Computed values

With HSE06, we obtain for an O vacancy near the interface of amorphous SiO2 on β-Ga2O3(010) (0.9 Å into the β-Ga2O3 from interface 1, at a site bonded to 3 Ga) (remark: one site in one model; shallow levels aren't counted) a stable charge with the Fermi level at the VBM of β-Ga2O3 of 2 e and a stable charge with the Fermi level at the CBM of β-Ga2O3 of 0.00 e.